DFT results

- ordered Cd1.5Zn0.5In [P4/mmm, no. 123]: DFT-PBEsol resistivity times mean free path, ρλ (along c) 9.409 10⁻¹⁶ Ω m²
- SrSi [R-3m, no. 166]: DFT (r2SCAN) resistivity times mean free path, ρλ (along c) 127.4 10⁻¹⁶ Ω m²
- phi-AgIn2 [I4/mcm, no. 140]: DFT (r2SCAN) resistivity times mean free path, ρλ (along c) 10.49 10⁻¹⁶ Ω m²
- Nb2Zn [P4/nmm, no. 129]: DFT (r2SCAN) resistivity times mean free path, ρλ (along c) 16.87 10⁻¹⁶ Ω m²
- Ca2MgAl3 [R-3m]: DFT (r2SCAN) resistivity times mean free path, ρλ (along c) 15.37 10⁻¹⁶ Ω m²
- Cu3Te2 [P-3m1], on the lattice of Ag3Te2: DFT (r2SCAN) resistivity times mean free path, ρλ (along c) 24.59 10⁻¹⁶ Ω m²
- HfNi2Si2 [I4/mmm, no. 139]: DFT (r2SCAN) resistivity times mean free path, ρλ (along c) 7.122 10⁻¹⁶ Ω m²
- TaIrNi [P63/mmc, no. 194]: DFT (r2SCAN) resistivity times mean free path, ρλ (along c) 16.82 10⁻¹⁶ Ω m²
- ScHfTi2P2 [I4mm, no. 107]: DFT (r2SCAN) resistivity times mean free path, ρλ (along c) 31.11 10⁻¹⁶ Ω m²
- Pd2In3 [P-3m1, no. 164]: DFT (r2SCAN) resistivity times mean free path, ρλ (along c) 19.38 10⁻¹⁶ Ω m²
- ZrAuAl [P63mc, no. 186]: DFT (r2SCAN) resistivity times mean free path, ρλ (along c) 48.22 10⁻¹⁶ Ω m²
- CaGa4 [I4/mmm, no. 139], same cell size and shape as BaGa4: DFT-PBEsol resistivity times mean free path, ρλ (along c) 20.26 10⁻¹⁶ Ω m²
- AlAu [P-6m2, no. 187], superlattice, 3/3 stacking: DFT-PBEsol resistivity times mean free path, ρλ (along c) 12.58 10⁻¹⁶ Ω m²
- LaGaAl3 [I4mm, no. 107]: DFT (r2SCAN) resistivity times mean free path, ρλ (along c) 10.45 10⁻¹⁶ Ω m²
- Zn3Al [P-6m2]: DFT-PBEsol resistivity times mean free path, ρλ (along c) 5.850 10⁻¹⁶ Ω m²
- Ta2Ru3In [P4/mmm]: DFT-PBEsol resistivity times mean free path, ρλ (along c) 193.7 10⁻¹⁶ Ω m²
- BaAu3Si [I4mm, no. 107]: DFT-PBEsol resistivity times mean free path, ρλ (along c) 18.57 10⁻¹⁶ Ω m²
- SrAlSi [P4/nmm, no. 129], same cell size and shape as CaAlSi: DFT (r2SCAN) resistivity times mean free path, ρλ (along c) 22.09 10⁻¹⁶ Ω m²
- MgCdCu [P4/nmm, no. 129]: DFT-PBEsol resistivity times mean free path, ρλ (along c) 10.76 10⁻¹⁶ Ω m²
- Pt3Ag2 [P-3m1, no. 164]: DFT (r2SCAN) resistivity times mean free path, ρλ (along c) 14.34 10⁻¹⁶ Ω m²
- Y2Al2Se [R-3m, no. 166], same cell size and shape as Y2Ga2Se: DFT-PBEsol resistivity times mean free path, ρλ (along c) 30.29 10⁻¹⁶ Ω m²
- MoPt2 [I4/mmm, no. 139], same cell size and shape as TaPt2: GAM resistivity times mean free path, ρλ (along c) 24.05 10⁻¹⁶ Ω m²
- WAgGa2 [P4/mmm, no. 123]: DFT-PBEsol resistivity times mean free path, ρλ (along c) 12.17 10⁻¹⁶ Ω m²
- Sc2NiZn3 [R-3m, no. 166]: DFT (r2SCAN) resistivity times mean free path, ρλ (along c) 11.46 10⁻¹⁶ Ω m²
- ZnAu [R-3m, no. 166], superlattice, 2/2 stacking: DFT (r2SCAN) resistivity times mean free path, ρλ (along c) 13.21 10⁻¹⁶ Ω m²
- NiGaAs [P4/nmm, no. 129]: DFT-PBEsol resistivity times mean free path, ρλ (along c) 11.21 10⁻¹⁶ Ω m²
- La3SeS2 [P-3m1, no. 164], same cell size and shape as Y3SeS2: DFT (r2SCAN) resistivity times mean free path, ρλ (along c) 12.31 10⁻¹⁶ Ω m²
- Cu4SiP [R-3m, no. 166]: DFT (r2SCAN) resistivity times mean free path, ρλ (along c) 8.509 10⁻¹⁶ Ω m²
- Cd5Cu [P-3m1], on the lattice of Ag5Cu: DFT (r2SCAN) resistivity times mean free path, ρλ (along c) 11.80 10⁻¹⁶ Ω m²
- Hf3TaPd2 [P4mm, no. 99]: DFT (r2SCAN) (remark: doubtful: two programs disagree under PBEsol) resistivity times mean free path, ρλ (along c) 23.03 10⁻¹⁶ Ω m²
- WPd3Cu2 [P4/mmm, no. 123]: DFT (r2SCAN) resistivity times mean free path, ρλ (along c) 10.76 10⁻¹⁶ Ω m²
- ScInC [R-3m, no. 166]: DFT (r2SCAN) (remark: doubtful: the cells may differ in a second way, such as a distortion that only some of them made, so their differences needn't come from the stated change) resistivity times mean free path, ρλ (along c) 19.38 10⁻¹⁶ Ω m²